| Formula | Space group | Functional | Highest Γ-point phonon frequency of the simulation cell [1/cm] |
|---|---|---|---|
| SrPbO$_2$ | #59 | GGA-PBEsol | 602.2 |
| CdGaPSe | R3m | GGA-PBEsol | 342.0 |